When an O atom (bonded to 3 Zn; to 1 In and 3 Zn without the defect; 3.40 Å from the defect) at an O vacancy with one H 3.6 Å away (charge -1; as H on metal; the missing O was bonded to 2 In and 2 Zn; the metals nearest to the vacant site are In at 1.8 Å, In at 2.1 Å, Zn at 2.3 Å, Zn at 2.4 Å and In at 3.5 Å) in non-crystalline In–Ga–Zn oxide with [In]:[Ga]:[Zn] = 1:1:4 is calculated with r2SCAN meta-GGA (remark: such values missed their lab check; a learned potential made the glass; it may ionize in a larger cell; metals trap two of the electrons, and in HSE06 such forms are almost never as stable as charge +1), the quadrupole coupling C_Q of ¹⁷O is 2.96 MHz and the field-gradient asymmetry η is 0.88.
When the reaction WF5* → WF4* + F* (further dissociation; following WF6 → WF5* + F*; the grafted W is bonded to three O of the surface) on bare (0001)-oriented α-Al<sub>2</sub>O<sub>3</sub> substrate (1.37 nm² cell) is calculated with r²SCAN+rVV10 (remark: not checked against measurements; a lower path may exist; the starting surface has a lower form), the activation barrier is 0.09 eV, the reverse barrier is 0.46 eV and the overall barrier (largest rise from any state to a later one) is 0.09 eV.
When an O atom (bonded to 2 In and 2 Zn; 3.33 Å from the defect) at interstitial H (charge +1; as a hydroxyl; nearest metals Zn at 2.4 Å, In at 2.6 Å, In at 2.8 Å, In at 2.8 Å and In at 3.4 Å) in a-InZnO (In:Zn = 2:1) is calculated with r2SCAN meta-GGA (remark: not checked against measurements; a learned potential made the glass; includes a lasting rearrangement of the glass; without the cell's charged background, about 0.2 eV higher per unit of positive charge; with the core hole its sign may differ), the initial-state O 1s binding-energy shift (relative to its element's mean in the defect-free film) is -0.44 eV and the initial-state O 1s binding-energy shift (relative to the same atom without the defect) is -0.20 eV.
When the reaction Mo(CH2CHCHCH2)3* + O* → Mo(CH2CHCHCH2)2(CH2CHCCH2)* + OH* on Mo(110) precovered with 9.1 O per nm² (1.75 nm² cell) is calculated with rev-vdW-DF2 (remark: this method missed its lab check on clean surfaces' barriers; the clean surface's cell may differ in width), the energy of the transition state less that on the clean surface, both relative to the gas is 3.55 eV.
We ran HSE06 (partly with r²SCAN force constants) + T-matrix and Boltzmann transport on interstitial Zn in MgO (space group Fm-3m) (neutral, 1e20 defects/cm³) (remark: the same calculation in r2SCAN missed its lab check) and found that its mean phonon-defect scattering rate (2 THz) is 8.7 ns⁻¹, its mean phonon-defect scattering rate (3 THz) is 420 ns⁻¹, its mean phonon-defect scattering rate (4 THz) is 180 ns⁻¹, its mean phonon-defect scattering rate (6 THz) is 300 ns⁻¹, its mean phonon-defect scattering rate (8 THz) is 290 ns⁻¹ and its mean phonon-defect scattering rate (12 THz) is 310 ns⁻¹.
When the gas-phase dissociative electron attachment e⁻ + MgCp(SiMe3) → MgCp + SiMe3⁻ is calculated with r²SCAN-D4//ωB97X-D3(BJ) (remark: not checked against measurements), the thermochemical threshold energy at 0 K is 1.54 eV.
We ran LAK on r²SCAN geometries on an O atom (bonded to 4 In; 3.76 Å from the defect) at an O vacancy with two H 2.1 and 4.1 Å away (charge +2; as one H on metal and a hydroxyl; the missing O was bonded to 1 In and 2 Ga; the metals nearest to the vacant site are Ga at 2.4 Å, In at 2.5 Å, Ga at 2.6 Å, In at 3.2 Å and In at 3.3 Å) in non-crystalline In–Ga–Zn oxide with [In]:[Ga]:[Zn] = 3:2:1 (remark: such values missed their lab check; a learned potential made the glass) and found that its quadrupole coupling C_Q of ¹⁷O is 3.04 MHz.
We ran ωB97M-V/SMD//B3LYP-D4 on the aqueous cleavage of the Mo-O bond of MoO2(OH)-OMoO2OH (a cluster model of MoO3) by H2O2 (keeping its O-O bond) (3 further explicit waters, etchant at 1 mol/L, a path on which the metal first binds the new group) (remark: this method missed its lab check; includes the metal's uptake of water; the metal may hold too few waters; forms with a further bridge, which can be much lower, were left out) and found that its electronic energy of the reactant complex relative to the separated reactants is -75.1 kJ/mol, its electronic energy of the first transition state relative to the separated reactants (Mo-O forms) is -54.0 kJ/mol, its electronic energy of the first intermediate relative to the separated reactants (with the bond whole and a new group other than water on the metal) is -72.0 kJ/mol, its electronic energy of the second intermediate relative to the separated reactants (with the bond whole and a new group other than water on the metal) is -86.6 kJ/mol and its electronic energy of the third transition state relative to the separated reactants (H transfer) is -47.1 kJ/mol.
We ran ωB97X-D3(BJ) on an intermediate of the gas-phase ligand exchange RuCl4 + AlI3 → RuCl3I + AlClI2 (singlet, with both the old and the new bonds) (remark: spin-contaminated) and found that its Ru-Cl distance (bond that the reaction breaks) is 2.52 Å, its Ru-Cl Mayer bond order (bond that the reaction breaks) is 0.48, its Al-I distance (bond that the reaction breaks) is 2.66 Å, its Al-I Mayer bond order (bond that the reaction breaks) is 0.55, its Ru-I distance (bond that the reaction forms) is 2.51 Å and its Ru-I Mayer bond order (bond that the reaction forms) is 1.02.
When one Ti atom dissolved in the fluorosilicate dielectric (SiOF) with 7% F (charge +1, mean over cells' lowest sites) is calculated with r2SCAN meta-GGA (remark: this method missed its lab check; the glass is a bond-switching model), the distance from Ti to its nearest atom is 1.75 Å.
When a neutral Bi atom on P's site in H-capped GaP(001)-2×2 (one H on each dimer, 1.18 nm² cell) is calculated with r²SCAN+rVV10 (remark: this method missed its lab check; includes a rearrangement of the surface), the segregation energy from the ninth atomic layer to the top atomic layer (a covered site) (negative if favourable) is -0.45 eV.
We ran RPBE on a single Ni atom adsorbed on Rh(111) at a biaxial strain of −3% (remark: the same calculation in r2SCAN+rVV10 missed its lab check on metal adatoms; functionals disagree on its spin) and found that its adsorption energy from the free atom (negative if bound) is -3.205 eV.